DFT results

r²SCAN+rVV10 gives an uncharged 180° domain wall in SnS-type GeTe monolayer (started between two rows, two walls per 10 cells) (remark: not checked against measurements; the wall may be at a saddle, and functionals differ widely) a domain wall formation energy (< 0 when stripe domains are lower in energy) of 84.59 meV/Å, a domain-wall width estimated from the steepest between-row gradient of 7.4 Å and a peak polar displacement between the walls normalised to that of the uniformly polarised layer of 0.96.
LDA gives an uncharged 180° domain wall in an SnS-type monolayer of GeS (at +2% strain along the armchair axis with the other axis held, started on a row with an upper metal, two walls per 10 cells) (remark: not checked against measurements; the wall may be at a saddle, and functionals differ widely) a domain wall formation energy (< 0 when stripe domains are lower in energy) of 73.14 meV/Å, a domain-wall width estimated from the steepest between-row gradient of 6.1 Å and a peak polar displacement between the walls normalised to that of the uniformly polarised layer of 0.99.